At the r2SCAN+rVV10 level, a Cl atom (in Cl2HSi; bonded to Si; one of 2 alike) of the adsorbed product of the step O-H* + SiHCl3 → O-SiHCl2* + HCl on α-cristobalite SiO2(101) with 4.9 single silanols per nm² (coverage 0.61 per nm²) (remark: the product may have lower forms) shows a d(Cl–Si) of 2.04 angstrom and a height above the topmost non-hydrogen atom of the adsorbate-free surface of 2.0 angstrom.

According to ωB97M-V/SMD//B3LYP-D4, the second transition state in the aqueous oxidation of the Si-Si bond of Si(GeH3)(SiH3)(OH)-SiH3 (a cluster model of SiGe) by H2O2 (3 further explicit waters, etchant at 1 mol/L, multistep oxidation; at this point: Si-O forms, Si-Si breaks, O-O breaks and 2 H transfers) has a Si(central)–Si(leaving) Wiberg index of 0.73, an IAO charge on the central Si atom of 0.81 e and an IAO atomic charge on the departing Si atom of 0.34 e.

At the r2SCAN+rVV10 level, the band of the O-H stretch of OH bonded to Hf (3 modes per cell) at the reacting site before the step O-H* + HfI4 → O-HfI3* + HI on hydroxylated (-111)-oriented monoclinic HfO2 surface with 2.3 × 10¹⁴ terminal and 2.3 × 10¹⁴ bridging OH per cm² (slab model with a cell area of 1.3 nm²) (remark: such values missed their lab check in r2SCAN+rVV10) shows an intensity-weighted centroid of the harmonic frequencies of 3811 cm⁻¹, a ν_anh (Morse estimate) of 3626 cm⁻¹ and a harmonic frequency of the deuterated isotopologue (D replacing H) of 2774 cm⁻¹.

According to GGA-PBEsol, Si_{Ga}–V_{Ga} in monoclinic gallium(III) oxide (in the lowest-energy configuration along its migration path) (remark: depends on the cell's size; a rival form or path lies close; not checked against measurements) has a relaxation volume in charge state -2 with the Fermi level at the valence band maximum of -4.1 Å³ and a relaxation volume ΔV_rel of the -2 charge state, Fermi energy at the conduction band edge of -18.7 Å³.

According to RPBE//rev-vdW-DF2, the SiHCl2 adsorbate on the Co/Si-terminated CoSi(100) facet (remark: the same calculation in rev-vdW-DF2 missed its lab check) has an energy of formation from HCl(g), SiH4(g) and H2(g) of -2.01 eV.

At the r2SCAN+rVV10 level, the band of the Si-H stretch of SiH bonded to three Si (one mode per cell) at the reacting site after the step BH3(g) → BH2* + H* (at the two atoms of one dimer (bare Si and bare Si)) on adsorbate-free Si(001)-(2x1) (slab model with a cell area of 2.4 nm²) (remark: the product may have lower forms) shows a harmonic wavenumber of 2131 cm⁻¹, a ν_anh (Morse estimate) of 2051 cm⁻¹ and a harmonic frequency of the deuterated isotopologue (D replacing H) of 1532 cm⁻¹.

According to r2SCAN+rVV10, the reaction Mo(NtBu)2(NMe2)2 → Mo(NtBu)2(NMe2)* + NMe2* (Mo(NtBu)2(NMe2)2 = bis(tert-butylimido)bis(dimethylamido)molybdenum) at a full inhibitor layer of acetic acid (bound by AcOH → C2H3O* + O* + ½ H2; 3.9 per nm²) on bare Mo(110) (1.54 nm² cell) (remark: not checked against measurements; from a constrained structure, not a true saddle) has a transition-state energy relative to the separated reactants of 1.03 eV, an ETS − EIS, with the adsorbed state as initial state (IS) of 2.04 eV and a transition-state destabilization by the inhibitor (positive if raised), inhibited minus uninhibited surface at their respective best sites of 5.68 eV.

According to r2SCAN meta-GGA, an O atom (bonded to 1 Ga and 2 Zn; to 1 Ga and 3 Zn without the defect; 3.91 Å from the defect) at interstitial H (charge -1; as a hydroxyl; nearest metals Ga at 2.4 Å, Zn at 2.6 Å, Ga at 2.6 Å, In at 2.7 Å and In at 2.9 Å) in amorphous InGaZnO4 (cooled at 3 K/ps) (remark: such values missed their lab check; a learned potential made the glass; metals trap two of the electrons, and in HSE06 such forms are almost never as stable as charge +1; includes a lasting rearrangement of the glass) has a ¹⁷O quadrupolar coupling constant C_Q of 3.85 MHz and a η (EFG) of 0.44.

According to r2SCAN meta-GGA, the point defect H_{i} in beta-silicon nitride (spin-polarized, total moment 1 μB at charge state 0 and 0 μB at charge state -1, not the lowest-energy structure but a metastable one at charge state -1) (remark: one charge is never the lowest (negative U)) has a mass-weighted atomic displacement between the relaxed 0 and -1 charge states of 2.93 amu^½ Å and a maximum atomic displacement between charge states 0 and -1 of 0.73 angstrom.

According to harmonic transition-state theory on r2SCAN+rVV10//rev-vdW-DF2, the reaction OCHNCHO* + O* → OCHNCO* + OH* on the Cu(111) surface (remark: the same calculation in rev-vdW-DF2 missed its lab check on barriers) has a lg(kf/s⁻¹) at 200 °C, site-normalised, unit coverages of -2.5, a lg(kf/s⁻¹) at 300 °C, site-normalised, unit coverages of 0.3, a lg(kf/s⁻¹) at 400 °C, site-normalised, unit coverages of 2.2 and a log10 of the reverse rate coefficient in s⁻¹ per surface site at 300 °C, for unit coverages of the reacting species of 2.2.

According to transition-state theory on rev-vdW-DF2//r2SCAN+rVV10 (no better than guessing on published processes), the initial uptake of (benzene)(1,3-cyclohexadiene)ruthenium with no inhibitor on Si(100)-(2×1) with H-Si-Si-H dimers versus OH-terminated amorphous SiO2 (4.1 groups/nm²) (precursor pressure of 10 Pa) (remark: this method missed its lab check on sticking probabilities; first steps on ideal surfaces, not a film's selectivity; one patch of a glass that a learned potential made; the limits are for a further step that takes 1 s or no time; the slab has a lower form; this approach missed its lab check on selectivity; uptake on H-terminated Si may be too low; uptake on SiO2 may be too low) has a lower bound on log10 of the uptake rate on hydrogen-terminated silicon relative to SiO2 at 150 °C of -11.7, a lower bound on log10 of the uptake rate on hydrogen-terminated silicon relative to SiO2 at 250 °C of -11.8, a lower bound on log10 of the uptake rate on hydrogen-terminated silicon relative to SiO2 at 350 °C of -9.8, a log10 uptake rate ratio (H-terminated Si/SiO2, 150 °C, upper bound) of -3.3, a log10 uptake rate ratio (H-terminated Si/SiO2, 250 °C, upper bound) of 0.1 and a log10 uptake rate ratio (H-terminated Si/SiO2, 350 °C, upper bound) of 2.4.

At the r2SCAN on HSE06 geometries level, the point defect V_{Ti} in anatase titania (I41/amd) (charge -3, spin 1/2, about C2v symmetry, nucleus: O with 3 Ti at 1.94 to 1.99 Å, 2.66 Å from the atom with the most spin, mean of 4 alike) (remark: this charge is never the stable one; in a test radical the isotropic part was over 25% off the all-electron value) shows an isotropic ¹⁷O hyperfine constant A_iso of -13.5 MHz and an anisotropic ¹⁷O hyperfine coupling constant b (A∥ = a + 2b) of -9.00 MHz.